DFT results

1. copper in Fm-3m, (111) cleavage with Mo replacing Cu atoms at the fracture plane, 4.52 Mo atoms/nm² (1 per 4 primitive surface cells), charge-neutral supercell, cleaved between atomic layers 2.06 Å apart: r2SCAN traction (at a rigid opening of 2.2 Å) 3.83 GPa
2. nickel monoaluminide in Pm-3m, brittle cleavage parallel to the (100) crystallographic plane, split across an interplanar gap of 1.43 Å, exposing nickel on one face and aluminum on the opposite face: r2SCAN (remark: r2SCAN probably overstates the clean faces' magnetism) traction (at a rigid opening of 1.05 Å) 27.0 GPa, traction (at a rigid opening of 1.4 Å) 21.6 GPa, traction (at a rigid opening of 1.9 Å) 14.3 GPa, traction (at a rigid opening of 2.6 Å) 6.30 GPa, traction (at a rigid opening of 3.6 Å) 1.77 GPa
3. Al in Fm-3m, cleavage through a sheet of W on Al sites in the (111) plane, 3.63 W per nm² or 1 per 4 primitive cells of the plane, neutral cell, cut between atomic planes 2.30 Å apart: r2SCAN traction (at a rigid opening of 2.2 Å) 2.97 GPa
4. Ru in P63/mmc, cleavage through a sheet of Al on Ru sites in the (0001) plane, 3.95 Al per nm² or 1 per 4 primitive cells of the plane, neutral cell, cut between atomic planes 2.13 Å apart: r2SCAN traction (at a rigid opening of 0.25 Å) 30.2 GPa, traction (at a rigid opening of 0.45 Å) 35.9 GPa, traction (at a rigid opening of 0.53 Å) 36.2 GPa, traction (at a rigid opening of 0.65 Å) 35.5 GPa, traction (at a rigid opening of 0.9 Å) 31.0 GPa, traction (at a rigid opening of 1.4 Å) 19.1 GPa
5. silicon in Fd-3m, (100) cleavage with As replacing Si atoms at the fracture plane, 1.69 As atoms/nm² (1 per 4 primitive surface cells), charge-neutral supercell, cleaved between atomic layers 1.36 Å apart: r2SCAN traction (at a rigid opening of 0.25 Å) 19.0 GPa, traction (at a rigid opening of 0.45 Å) 28.7 GPa, traction (at a rigid opening of 0.65 Å) 31.4 GPa, traction (at a rigid opening of 0.9 Å) 26.5 GPa, traction (at a rigid opening of 1.4 Å) 15.0 GPa, traction (at a rigid opening of 2.2 Å) 5.03 GPa
6. purple plague in Fm-3m, brittle cleavage parallel to the (111) crystallographic plane, CaF2 prototype, two Al-terminated surfaces, initial interplanar distance 1.73 Å at the cleavage plane: r2SCAN traction (at a rigid opening of 0.15 Å) 10.4 GPa, traction (at a rigid opening of 0.3 Å) 15.5 GPa, traction (at a rigid opening of 0.45 Å) 17.4 GPa, traction (at a rigid opening of 0.49 Å) 17.5 GPa, traction (at a rigid opening of 0.6 Å) 17.1 GPa, traction (at a rigid opening of 0.8 Å) 15.7 GPa